Computed values

Formula & Symmetry & Functional & Incompressibility [GPa] \\
\hline
Ba2La4As3N2 & I4/mmm, No. 139 & r2SCAN+rVV10 & 60 \\
Nb2Ni3Si & R-3m, No. 166 & r2SCAN meta-GGA & 224 \\
YFeCo3B & P6/mmm & r2SCAN meta-GGA & 162 \\
Cu3Ti(PO4)4 & Pm, No. 6 & r2SCAN meta-GGA & 45 \\
olivine lithium cobalt phosphate & - & r2SCAN+U & 103 \\
uranyl difluoride (UO2F2) & R-3m, No. 166 & r2SCAN+rVV10 & 43 \\
Sr2IrAgC & P4/mmm, No. 123 & r2SCAN meta-GGA & 70 \\
RbPrTe4 & P4/nbm, No. 125 & r2SCAN+rVV10 & 29 \\
LaScZn2Al2 & P-3m1, No. 164 & r2SCAN meta-GGA & 74 \\
ErSF & P4/nmm & r2SCAN meta-GGA & 122 \\
LaIrGe3 & I4mm, No. 107 & r2SCAN meta-GGA & 112 \\
RhInGa & Pnma, No. 62 & r2SCAN meta-GGA & 134 \\
half-Heusler magnesium silver antimonide & - & r2SCAN+rVV10 & 69 \\
BaCuAsS4 & I-4, No. 82 & r2SCAN+rVV10 & 33 \\
YCr(PO4)2 & P-3m1, No. 164 & r2SCAN+U & 132 \\
Ru2NbIn & Fm-3m, No. 225 & r2SCAN meta-GGA & 230 \\
NiPt4Al & Cmmm, No. 65 & r2SCAN meta-GGA & 239 \\
PdSnAs & P21/c, No. 14 & r2SCAN meta-GGA & 98 \\
potassium hexafluoroosmate(V) (KOsF6) & R-3, No. 148 & r2SCAN meta-GGA & 20 \\
V11Rh & Immm, No. 71 & r2SCAN meta-GGA & 206 \\
MnCr2SnO6 & R3 & r2SCAN+U & 198 \\
SrCaAl2Si2 & P-3m1, No. 164 & r2SCAN meta-GGA & 58 \\
Ba3Ga2HfO8 & P-3m1 & r2SCAN meta-GGA & 107 \\
NbV3Ru4 & P4/mmm, No. 123 & r2SCAN meta-GGA & 252 \\
AgCoCr4Se8 & F-43m & r2SCAN meta-GGA & 74 \\
CrMn2Rh & P4/mmm, No. 123 & r2SCAN meta-GGA & 134 \\
ZrFeAl & Imma & r2SCAN meta-GGA & 119 \\
SrAu3Ge & P4/nmm, No. 129 & r2SCAN meta-GGA & 80 \\
BaMn4Se8 & R-3m, No. 166 & r2SCAN+rVV10 & 28 \\
Ag3(PF6)Cl2 & C2/m, No. 12 & r2SCAN meta-GGA & 21 \\
SrTiIr & P4/nmm & r2SCAN meta-GGA & 31 \\
Mg5ZrAu4 & P4/mmm & r2SCAN meta-GGA & 85 \\